First-principles data

When monoclinic AlB3N3P (Cm) (+2% biaxial strain in the (001) plane) is calculated with GFN1-xTB (tight binding), the volume is 11 Å³/atom.